r2SCAN with HSE06 band edges gives an oxygen vacancy (V_O) in KAgO [I4/mmm, no. 139] (remark: further charges may be stable) a zero-phonon line for electron capture in charge state +1 of 2.23 eV, a dFC (electron capture, initial charge state +1) of 0.33 eV, a ⟨ħω⟩ (e⁻ capture, initial q = +1) of 37 meV, a lower limit on the Huang–Rhys factor for electron capture by a center of charge +1 of 8.8, a configuration-coordinate crossing-point barrier for electron capture by the +1 charge state of 2.74 eV and a peak photon energy emitted if electron capture by the +1 charge state is radiative of 1.90 eV.